Calculated properties

Formula; Symmetry; System; Theory; Remark; Result
alpha-quartz SiO2; -; P_O center, charge +1, spin 1, about C1 symmetry, nucleus: P with 2 Si at 2.21 to 2.23 Å, part of the defect and with the most spin; DD-PBE0 on HSE06 geometries; the ground state is unsure; Voronoi atomic spin population ρ 1.582 electrons
TiSi2; Cmcm; Ni on Si's site, the 4c Si site whose nearest neighbor is Si at 2.51 Å; r2SCAN + defect scattering theory; not checked against measurements; "Δρ0,avg/c in the dilute limit 45.8 μΩ cm per at.%; dρ_0,a/dc (c → 0) 23.7 μΩ cm per at.%; specific residual resistivity along the b axis (dilute limit) 90.0 μΩ cm per at.%; out-of-plane (c-axis) residual resistivity per at.%, dilute limit 23.5 μΩ cm per at.%"
Y-doped wurtzite Al0.83Sc0.17N with Y on 4.17% of cation sites; -; stress-free, one quasi-random Al38Sc8Y2N48 cell, single domain; r2SCAN meta-GGA; the same calculation in r2SCAN+rVV10 missed its lab check; "piezoelectric charge constant d33 10.6 pm/V; piezoelectric charge constant d31 -4.2 pm/V; piezoelectric charge constant d15 -3.0 pm/V; piezoelectric strain coefficient d33,f of a laterally clamped film, along c 6.88 pm/V"
a-Y2Si2O7; -; reaction Si-O + H2O → Si-OH + H-O of one molecule with one Si-O bond, at one 1.64 Å bond picked as typical, with the attacked Si bonded to 4 O, and the leaving O to 1 Si and 2 Y at angles of 97° and 124° to the bond; PBE0-D3(BJ) on r2SCAN+rVV10 geometries; "not checked against measurements; a learned potential made the glass; other bonds change too; the search is unsure in glasses with a metal"; pre-reactive complex energy relative to the separated reactants (free molecule and empty glass) 0.09 eV